DFT results

* gaseous TeH(NEt2), name: (diethylamido)hydridotellurium: r2SCAN-D4//ωB97X-D3(BJ) (remark: not checked against measurements; the ion is at best metastable) ionization energy (adiabatic) 7.04 eV
* amorphous In-Zn oxide (In:Zn = 1:2), O atom (bonded to 1 In and 3 Zn at 1.95 to 2.15 Å), defect-free, quenched sample 6: r²SCAN (remark: such values missed their lab check; a learned potential made the glass) C_Q (e²qQ/h) of ¹⁷O -2.35 MHz, electric-field-gradient (EFG) asymmetry η 0.85
* C2H5 on the (100) surface of rhodium: r2SCAN+rVV10//rev-vdW-DF2 (remark: the same calculation in rev-vdW-DF2 missed its lab check) ΔE_form (ref. CH4(g) and H2(g)) 0.78 eV
* Ni2Al3 (space group P-3m1), Mn migration by the vacancy mechanism, on Al's site, paired with a vacancy of Al: PBEsol on r2SCAN geometries (remark: not checked against measurements; an upper bound; activation energies built on it missed their lab check) Em in the (001) plane 0.71 eV, upper bound on the 3D migration barrier 1.05 eV, E_saddle,max (solute hops) − E_min (solute–vacancy pair) 0.71 eV
* defect complex of Al_In and F near the interface of amorphous HfO2 on amorphous In2O3, at a depth of 3.0 Å in amorphous In2O3 from interface 1: HSE06 (remark: one site in one model; the glass itself may hold the carrier; includes a wider rearrangement of the stack; involves a charge at which the stack's own anions bond to each other; this method missed its lab check) (+1/-1) charge transition level above the a-In2O3 VBM 1.34 eV
* clean β-Si3N4(0001) surface, surface Si atom (bonded to 3 N, and to F of the adsorbate; 0.3 Å below the adsorbate-free surface's top heavy atom) beside intact adsorbed CHF3, θ = 0.67 nm⁻²: PBEsol ΔSCF on r2SCAN+rVV10 geometries (remark: its lab check passed, but had no case like this; the surface is metastable, as it has a lower form; at best metastable, as a reacted form is lower) BE(Si 2p3/2) relative to E_vac of the surface prior to adsorption (single-line experimental calibration) 107.41 eV, binding energy offset of the silicon 2p3/2 photoemission peak from the substrate's own peak 0.69 eV
* a-InGaZnO (In:Ga:Zn = 3:2:1), O atom (bonded to 2 In and 1 Ga; 3.99 Å from the defect) at interstitial H (charge +1; as a hydroxyl; nearest metals Ga at 2.4 Å, In at 2.6 Å, Ga at 2.7 Å, Ga at 2.7 Å and In at 3.2 Å): r²SCAN (remark: such values missed their lab check; a learned potential made the glass; the sign means little, as η is near 1) C_Q (e²qQ/h) of ¹⁷O 5.14 MHz, electric-field-gradient (EFG) asymmetry η 0.94
* wurtzite GaN (space group P63mc), Be on Ga's site next to Mn on Ga's site, charge -1, spin 2, about Cs symmetry, nucleus: Ga with 4 N at 1.95 to 1.96 Å, 3.18 Å from the atom with the most spin: HSE06 (remark: the isotropic part lacks core polarization) ⁶⁹Ga A-tensor eigenvalue of least magnitude 8.82 MHz, intermediate-magnitude principal value of the ⁶⁹Ga hyperfine tensor 9.39 MHz, principal value of A(⁶⁹Ga) with the greatest magnitude 11.3 MHz
* elementary step CCHCH2CHC* + * → CCHCHCHC* + H* on Pt(111): RPBE//rev-vdW-DF2 transition-state energy relative to the adsorbed reactant 1.27 eV
* a-InGaO (In:Ga = 3:1), Ga atom (neighbours O at 1.82, 1.83, 1.83 and 1.94 Å; nearest metal In at 3.06 Å; 3.17 Å from the defect) at interstitial H (charge +1; as a hydroxyl; nearest metals Ga at 2.5 Å, In at 2.5 Å, Ga at 2.7 Å, In at 2.7 Å and Ga at 3.0 Å): r²SCAN (remark: not checked against measurements; a learned potential made the glass; includes a lasting rearrangement of the glass; without the cell's charged background, about 0.2 eV higher per unit of positive charge; with the core hole its sign may differ) initial-state Ga 1s core-level binding energy shift relative to the Ga average in the defect-free film 0.06 eV, defect-induced initial-state shift in the Ga 1s binding energy of the same atom 0.47 eV
* alpha-cristobalite SiO2 (101) surface carrying 4.9 × 10¹⁴ single silanols/cm², band of the Si-O stretch of OH bonded to Si (mixed with the motion of the slab's own bonds; 2 modes per cell) at the reacting site before the step O-HfCl3* + iPrOH → O-HfCl2(OiPr)* + HCl (earlier: HfCl4 binds at O-H and loses Cl as HCl), in-plane cell area of 1.6 nm²: PBEsol average interatomic distance in the bonds that stretch 1.623 Å
* reaction Ru(C2H5)Cp(CO)2* → Ru(C2H4)Cp(CO)2* + H* on Ru(10-15) precovered with 1.8 (Cp) per nm², in-plane cell area 1.69 nm²: harmonic transition-state theory on rev-vdW-DF2 (remark: this method missed its lab check on clean surfaces' barriers; the barrier may be far too high, as the path may not begin at the reactant's lowest pose; may be too fast, as any rise to the separated fragments isn't counted) log10 kf(200 °C) in s⁻¹ 1.7, log10 kf(300 °C) in s⁻¹ 3.5, log10 kf(400 °C) in s⁻¹ 4.9, log10 of the probability of reaction per impinging gas molecule at 300 °C, provided the layer does not block it 0.0
* a-InZnO (In:Zn = 2:1), O atom (bonded to 4 In at 2.07 to 2.25 Å), pristine structure from quench run 4: HSE06 on r2SCAN geometries (remark: such values missed their lab check; a learned potential made the glass) C_Q (e²qQ/h) of ¹⁷O 0.50 MHz
* initially bare tetragonal SrTiO3(001), SrO-ended, after adsorbing 0.8 HF per nm², reaction HF(g) → HF(surface, split or whole), 1.21 nm² cell: r2SCAN+rVV10 (remark: not checked against measurements) coverage-averaged reaction energy, 0 → this coverage -2.32 eV
* Si0.5Ge0.5(100)-(2×1) with one Cl per dimer atom, etch step (*Ge)GeCl3 + *Ge-Cl → *Ge + *Ge + GeCl4(g) (GeCl4 leaving, with a neighbour's Cl; once the site has reacted with 2 Cl2), site with one Ge initially bonded to three Cl (2.17, 2.17, 2.18 Å) and one Ge (2.57 Å), cell area 1.22 nm²: rev-vdW-DF2//r2SCAN+rVV10 (remark: r2SCAN+rVV10 missed its lab check on desorption; includes the strain of a crowded layer; one random arrangement of the alloy) E_rxn to the isolated products -0.39 eV, desorption energy (E_des) of the gas-phase product 0.25 eV
* reaction Al(acac)(CH3)* → Al(acac)* + CH3* on Al/Ru-terminated RuAl(110), acac: acetylacetonate: r2SCAN+rVV10//rev-vdW-DF2 (remark: the same calculation in rev-vdW-DF2 missed its lab check; the slab's lower magnetic state isn't used) transition-state energy relative to the adsorbed reactant 0.58 eV